DFT results

According to r2SCAN meta-GGA, a (101) slab of Ca5Zn2In (No. 140) (Ca-terminated, with Zn beneath) has a WF of 2.84 eV.
According to r2SCAN meta-GGA, a (111) slab of BaPtGe (No. 198) (terminated by a half layer of Ba, with Pt beneath) has a WF of 3.38 eV.
At the r2SCAN meta-GGA level, a (110) slab of Pt2Mo-type VNi2 (No. 71) (VNi2-terminated, with VNi2 beneath) shows a WF of 4.95 eV.
According to r2SCAN meta-GGA, a (0001) slab of Sc9Mg3O2 (No. 164) (Sc3Mg-terminated, with O beneath) has a WF of 3.92 eV.
According to r²SCAN+rVV10, the (101) surface of La8SnBi5 (I-4) (ending in La over Bi and 2 La) has a WF of 3.06 eV.
According to r2SCAN meta-GGA, the (112) surface of La2MgPd4Al3 (P-4m2) (ending in Al over Pd) has a WF of 3.58 eV.
According to r2SCAN meta-GGA, a (010) slab of Mo2RhIr (No. 25) (MoRh-terminated, with MoIr beneath) has a WF of 4.63 eV.
According to r2SCAN meta-GGA, a (100) slab of CrGa4 (No. 229) (terminated by a half layer of Cr, with 4 Ga beneath) has a WF of 3.27 eV.